Calculated properties

the third intermediate in the aqueous cleavage of the Si-O bond of Si(OH)3-OGa(OH)2(H2O) (a cluster model of a silicate of Ga) by water (helped by H3PO4), 3 further explicit waters, etchant at 1 mol/L, associative path; at this point: adduct / B3LYP-D4/C-PCM / length of the Si–O bond to the leaving group: 1.881 Å
polar orthorhombic Pca2₁ HfO2 with an O vacancy at the 180° domain wall on (100), with the tetragonal pattern reversed and the polar layers in register, charge +2, defect at (0.25, 0.25, 0.25) of the non-polar parent's cell, 4-fold O site, one defect per 51 Å² of wall / r2SCAN on r2SCAN+rVV10 geometries (remark: not checked against measurements; the wall slides freely from some places; uncorrected for its images' field, which can attract the wall) / defect-to-DW binding energy (positive means attraction): 0.418 eV
an adlayer of CHC on Si-terminated Mo3Si(110), 1.35 nm² cell / rev-vdW-DF2 (remark: not checked against measurements) / E_form per adsorbate (mean, 0.7 nm⁻², reference states CH4(g), H2(g)): 2.81 eV / E_form per adsorbate (mean, 3.0 nm⁻², reference states CH4(g), H2(g)): 2.83 eV / E_form per adsorbate (mean, 4.4 nm⁻², reference states CH4(g), H2(g)): 2.84 eV / E_form per adsorbate (mean, 5.9 nm⁻², reference states CH4(g), H2(g)): 2.86 eV
amorphous Si3N4 with 4.3 NH2 and 4.3 NH per nm², reaction N-H* + AlMe2(OiPr) → N-AlMe2* + iPrOH (AlMe2(OiPr) = isopropoxodimethylaluminium), 1.16 nm² cell, gas at 10 Pa / transition-state theory on optB88-vdW//r2SCAN+rVV10 (remark: r2SCAN+rVV10 missed its lab check on sticking probabilities; a lower path may exist; its edge-sharing tetrahedra may be unusually reactive; one patch of a glass that a learned potential made; the slab has a lower form) / Arrhenius activation energy of the surface reaction starting from the adsorbed state at 250 °C: 0.56 eV / log k (base 10, k in s⁻¹) for the surface reaction from the adsorbed state at 250 °C: 7.2 / log10 k_r (reverse reaction, k_r in s⁻¹) at 250 °C: 10.3 / log10 γ (γ = reaction probability per collision) at 250 °C: 0.0
GaInZnO4 (space group R3m, #160), yttrium-for-zinc substitution (Y_Zn) / HSE06 + a hydrogenic model with r2SCAN's band mass (remark: the host's gap may be too narrow; this method missed its lab check) / transition level ε(+/0) measured from the VBM: 3.01 eV / transition level ε(+/0) measured down from the CBM: 0.03 eV
(101) surface of α-cristobalite SiO2 with a single-silanol density of 4.9 nm⁻², C atom (in C7H19HfN2O; bonded to 3 H and C; one of 2 alike) of the adsorbed product of the step O-Hf(NEtMe)3* + MeOH → O-Hf(NEtMe)2(OMe)* + HNEtMe (earlier: Hf(NEtMe)4 binds at O-H and loses NEtMe as HNEtMe), 0.61 nm⁻² coverage / HSE06 ΔSCF on r2SCAN+rVV10 geometries (remark: its lab check passed, but had no case like this; the product may have lower forms) / E_B(C 1s) (adsorbate-free surface E_vac = 0, calibrated to one experimental line): 289.66 eV
diamond cubic Si (space group Fd-3m), interstitial F next to interstitial F, in its lowest form at each charge / HSE06 / algebraically smallest eigenvalue of P_ij, the elastic dipole tensor, in the 0 charge state (positive if the crystal expands): 1.2 eV / intermediate eigenvalue of the elastic dipole tensor in charge state 0 (positive for lattice expansion): 1.7 eV / highest principal component of the elastic dipole tensor, P_max (charge state 0, positive for expansion of the host): 23.8 eV
AlMe2Cl adsorbed on bare α-MoO3(010), molecular adsorption, coverage 0.77 nm⁻² / RPBE-D3//r2SCAN+rVV10 (remark: not checked against measurements; the gap nearly closes, so it's sensitive to the cell and method; at best metastable, as a reacted form is lower in r2SCAN+rVV10) / adsorption energy referenced to half a gas-phase [AlMe2Cl]2 molecule: -0.13 eV
gas-phase dissociative ionization e⁻ + BMe2(NHMe) → BMe(NHMe) + CH3⁺ + 2 e⁻ / B2GP-PLYP-D3(BJ)//ωB97X-D3(BJ) (remark: not checked against measurements) / thermodynamic threshold (T = 0 K): 14.06 eV
amorphous Si2N2O with 1.7 NH2, 3.4 OH and 3.4 NH per nm², band of the bend of NH bonded to two Si (mixed with the antisymmetric Si-N stretch of NH bonded to two Si; 4 modes per cell), 1.2 nm² cell / PBEsol (remark: not checked against measurements; one small patch, and a learned potential made the glass; rough, from few k-points) / I_IR per cell (in-plane, x + y): 1400 km/mol
a-Al2O3 with 7.2 OH/nm², etch step *Al + *OH + HCl(g) + H2O(g) → *Al-Cl + H2O(g) + H2O(g) (HCl turning OH into H2O, with H2O as the proton's relay), cell area 1.11 nm² / rev-vdW-DF2//r2SCAN+rVV10 (remark: not checked against measurements; one patch of a glass that a learned potential made; the surface is metastable, as it has a lower form) / combined adsorption energy of the two reactant molecules before reaction (negative = exothermic): -1.39 eV
AlRu (space group Pm-3m, #221), zirconium-for-aluminum substitution (Zr_Al) / RPBE (remark: not checked against measurements) / defect formation energy relative to the lowest-energy Zr site at the Ru-rich limit where a native defect becomes spontaneous: 0.00 eV / defect formation energy relative to the lowest-energy Zr site at the Al-rich limit where a native defect becomes spontaneous: 0.00 eV / formation energy relative to the most stable Zr site, at the midpoint of the chemical potential range: 0.00 eV
isolated neutral Sn–Os atom pair, lowest electronic state found, relative to the separated-atom limit / scalar-relativistic Hartree-Fock (remark: not checked against measurements) / interaction energy at a separation of 0.4 Å: 8329.0 eV / interaction energy at a separation of 0.45 Å: 5770.4 eV / interaction energy at a separation of 0.5 Å: 4129.7 eV / interaction energy at a separation of 0.6 Å: 2268.6 eV / interaction energy at a separation of 0.7 Å: 1302.7 eV / interaction energy at a separation of 0.8 Å: 767.5 eV
alpha-Ga2O3, aluminum-for-gallium substitution (Al_Ga), uncharged defects, concentration 1×10^20 cm^-3 / HSE06 (partly with r2SCAN force constants) + T-matrix and Boltzmann transport (remark: the same calculation in r2SCAN missed its lab check) / defect contribution to the mean phonon scattering rate at 1.5 THz: 0.12 ns⁻¹ / defect contribution to the mean phonon scattering rate at 2 THz: 0.42 ns⁻¹ / defect contribution to the mean phonon scattering rate at 3 THz: 2.9 ns⁻¹ / defect contribution to the mean phonon scattering rate at 4 THz: 15 ns⁻¹ / defect contribution to the mean phonon scattering rate at 6 THz: 47 ns⁻¹ / defect contribution to the mean phonon scattering rate at 8 THz: 52 ns⁻¹
the reaction Mo(CH2CHCH2)Cp(CO)2* → Mo(CH2CHCH)Cp(CO)2* + H* on Mo(110) precovered with 11.4 H per nm², 1.75 nm² cell / harmonic transition-state theory on rev-vdW-DF2 (remark: this method missed its lab check on clean surfaces' barriers; may be too fast, as any rise to the separated fragments isn't counted) / base-10 logarithm of the reaction probability per incident gas molecule at 300 °C, if not blocked by the layer: 0.0
O-atom loss on electron ionization of gaseous GeOF (products: GeF⁺ + O + 2 e⁻) / CCSD(T)//ωB97X-D3(BJ) (remark: not checked against measurements) / thermodynamic threshold (T = 0 K): 11.53 eV
cyclic adsorbate CH(SiCl2)CHCHCHCH on the Si termination of hexagonal MoSi2(10-11) / optB88-vdW//rev-vdW-DF2 (remark: the same calculation in rev-vdW-DF2 missed its lab check; some starts fell apart, so it may be short-lived) / formation energy (gas-phase reference states: HCl, SiH4, CH4, H2): 2.33 eV
Ir(CH2CHCH2)2 on CH3C/Ir(111) at a precoverage of 3.7 CH3C/nm², A = 1.61 nm² / rev-vdW-DF2 (remark: this method missed its lab check on clean surfaces; the clean surface's cell may differ in width) / E_ads − E_ads(clean surface), positive if weaker: 0.76 eV
clean (0001) surface of ruthenium, intact adsorbed NH2, 0.99 nm⁻² coverage / r2SCAN on r2SCAN+rVV10 geometries / surface work function in the presence of the adsorbate: 4.61 eV
rhombohedral TiBaO3, arsenic-for-barium substitution (As_Ba), at the chemical-potential limit giving the lowest formation energy, Δμ(As) = 0 eV, Δμ(Ba) = -4.49 eV (elemental references) / r2SCAN with HSE06 band edges (remark: not checked against measurements) / defect formation energy of the +3 charge state for E_F at the valence band edge: -2.44 eV / defect formation energy of the +2 charge state for E_F at the valence band edge: -1.98 eV / defect formation energy of the +1 charge state for E_F at the valence band edge: -1.55 eV / formation energy (E_F = E_g/2): 0.43 eV
bare tungsten(110), SiH2I2 adsorbed on a full inhibitor layer of (dimethylamino)trimethylsilane (bound by SiMe3(NMe2) → SiC5H14N* + ½ H2; 2.0 per nm²), supercell area of 1.48 nm² / r2SCAN+rVV10 (remark: not checked against measurements) / adsorption energy for molecular (undissociated) adsorption, negative if favourable: -0.43 eV
SiC (space group F-43m, #216), Tl_Si at the (111) intrinsic stacking fault, q = -1 / r2SCAN (VASP) (remark: not checked against measurements; uncertain by about 0.01 eV from the potential step across the fault) / dopant segregation energy at the site closest to the fault plane, taken from the side of the polar fault with the lower dopant energy, negative values meaning segregation is favored: 0.098 eV / minimum segregation energy over sites near the planar fault, for the side of the polar fault on which the defect has the lower energy, negative if bound to the fault: -0.032 eV
elementary step TiCl4(ads) + Al(ads) → TiCl3(ads) + AlCl(ads) on the Al-terminated (110) surface of Al3Ti / r2SCAN+rVV10//rev-vdW-DF2 (remark: the same calculation in rev-vdW-DF2 missed its lab check) / energy barrier measured from the isolated adsorbed reactants: 0.77 eV
the transition state of the gas-phase reaction MoF6 + cyclo[NHSiH2NHSiH2] → Mo(cyclo[NSiH2NHSiH2])F5 + HF, singlet path; second reactant: a molecular model of a silazane ring of two Si; surface modeled: silicon nitride / ωB97X-D3(BJ) / bond-forming H···F distance: 1.06 Å / forming-bond H-F Mayer BO: 0.66